PBE gives a sheet of GeSe an EA of 3.39 eV. PBEsol gives a sheet of W₃S₄Se₂ (+2.4% biaxial strain in its plane) (remark: doubtful) an EA of 3.83 eV. HSE06 gives a sheet of ScSb3Se2Te4 (+4.8% uniaxial strain in its plane, at right angles to a shortest lattice vector, other dimensions held) (remark: doubtful) an EA of 4.16 eV. PBEsol gives a sheet of SnGeSeTe (remark: doubtful) an EA of 3.55 eV. PBE gives a sheet of PbBr₂ an EA of 4.27 eV. r²SCAN predicts that a sheet of Pt₄SeS₇ (+1% biaxial strain in its plane) (remark: doubtful) has an EA of 4.74 eV. PBEsol predicts that a sheet of ScTeCl has an EA of 4.96 eV. PBE predicts that a sheet of GaTe (+1.2% biaxial strain in its plane) has an EA of 3.91 eV. MS2 gives a sheet of Bi₂Te₂Se (+2% biaxial strain in its plane) (remark: doubtful) an EA of 5.20 eV. HSE06+D3(BJ) predicts that a sheet of Bi₂Te₃ has an EA of 4.13 eV. LDA gives a sheet of SnS an EA of 3.75 eV. PW91 predicts that a sheet of NiO₂ (-1.5% biaxial strain in its plane) has an EA of 6.88 eV.